crystal; symmetry; system; method; result
tetragonal scheelite BiVO4; I41/a; F on O's site; r2SCAN with HSE06 band edges; "N_unpaired (q = +1) 0.00; N_unpaired (q = 0) 1"
Mg2Sn2As3P; C2; P vacancy; r2SCAN+rVV10 with HSE06 band edges; "N_unpaired (q = +1) 0.00; N_unpaired (q = 0) 1; N_unpaired (q = -1) 0.00"